Calculated properties

a-In-Zn-O (cation ratio In:Zn = 1:3), Zn atom (bonded to 4 O; 3.66 Å from the defect) at interstitial H (charge -1; as H on metal; nearest metals Zn at 1.6 Å, Zn at 1.7 Å, Zn at 2.8 Å, Zn at 3.1 Å and Zn at 3.2 Å); LAK on r2SCAN geometries (remark: such values missed their lab check; a learned potential made the glass; usually not the lowest form at this charge; includes a lasting rearrangement of the glass); ⁶⁷Zn NQCC (C_Q): 19.5 MHz